First-principles data

[DFT (PBE)] Ga2TeS2 (P1) (remark: doubtful): average electronic part of the relative permittivity = 7.388, directionally averaged long-wavelength refractive index = 2.718
[DFT (PBEsol)] La4SO3Te2 (C222): average electronic part of the relative permittivity = 7.670, directionally averaged long-wavelength refractive index = 2.769
[DFT (PBEsol)] Ba2ZrTiO6 (P4mm): average electronic part of the relative permittivity = 5.365, directionally averaged long-wavelength refractive index = 2.316, double refraction (ne − no) = -0.087
[DFT (PBEsol)] Cs2PdCl6 (Fm-3m): average electronic part of the relative permittivity = 3.540, directionally averaged long-wavelength refractive index = 1.881, double refraction (ne − no) = 0.000
[DFT (PBE)] NaBiS2 (R-3m): average electronic part of the relative permittivity = 8.327, directionally averaged long-wavelength refractive index = 2.886
[AM05] TlAgAl2F8 (I4/mmm): average electronic part of the relative permittivity = 2.688, directionally averaged long-wavelength refractive index = 1.640
[DFT (PBE)] ordered Hf0.25Ti0.75O2 (Cmmm): average electronic part of the relative permittivity = 6.982
[DFT (PBE)] CsRbPtCl6 (F-43m): average electronic part of the relative permittivity = 2.982, directionally averaged long-wavelength refractive index = 1.727, double refraction (ne − no) = 0.000
[DFT (PBE)] Y2Sc3In3N8 (Pmm2) (remark: doubtful): average electronic part of the relative permittivity = 9.902, directionally averaged long-wavelength refractive index = 3.147
[DFT (PBEsol)] ScAlN2 (P-4m2): average electronic part of the relative permittivity = 5.989, directionally averaged long-wavelength refractive index = 2.447, double refraction (ne − no) = 0.040
[DFT (PBE)] Zr3TiO8 (P-43m): average electronic part of the relative permittivity = 5.808
[DFT (PBE)] ordered BaSe0.5S1.5 (P1): average electronic part of the relative permittivity = 5.678, directionally averaged long-wavelength refractive index = 2.383
[DFT (PBEsol)] K2SeS2 (Cmc21) (remark: doubtful): average electronic part of the relative permittivity = 5.802, directionally averaged long-wavelength refractive index = 2.409
[DFT (PBEsol)] Mg3TeSe2 (Cmc21): average electronic part of the relative permittivity = 5.094, directionally averaged long-wavelength refractive index = 2.257
[DFT (PBE)] AlAs: average electronic part of the relative permittivity = 9.540, directionally averaged long-wavelength refractive index = 3.089, double refraction (ne − no) = 0.000 [measured: electronic permittivity = 8.16 (zincblende), refractive index = 3.18 (near band-gap wavelength)]
[DFT (PBE)] YScInN3 (I4mm) (remark: doubtful): average electronic part of the relative permittivity = 10.60